low-density amorphous InGaZnO$_{4}$ (4.75 g/cm³), O atom (of a hydroxyl; neighbours Zn at 2.00 Å (which has 3 O), In at 2.20 Å (5 O), In at 2.36 Å (6 O); H at 0.966 Å; 0.97 Å from the defect) at interstitial H (charge -1; as a hydroxyl; nearest metals Zn at 2.4 Å, In at 2.7 Å, In at 2.8 Å, Zn at 2.9 Å and In at 2.9 Å) by r2SCAN ΔSCF (remark: a learned potential made the glass; metals trap two of the electrons, and in HSE06 such forms are almost never as stable as charge +1; includes a lasting rearrangement of the glass; without the cell's charged background, about 0.2 eV higher per unit of positive charge) -> O 1s BE shift vs. mean O BE of the defect-free film 1.24 eV